DFT results

[r²SCAN+rVV10] aluminum tin selenide (AlSnSe2) (I4/mcm): electronic DOS at the Fermi energy = 0.29 per eV per atom
[DFT (r2SCAN)] strontium platinum germanide (Sr3Pt2Ge4) (C2/m): ΔE_f = -0.81 eV/atom
[DFT (r2SCAN)] lithium calcium protactinium sulfide (Li2CaPaS4) (I-4m2): magnetic moment at the Pa site = 0.88 Bohr magnetons
[DFT (r2SCAN)] nickel diselenide (C2/m): ΔE_f = -0.29 eV/atom; vs experiment: NiSe2 (Pa-3): formation enthalpy -26 kcal/mol, or -0.376 eV/atom (298 K)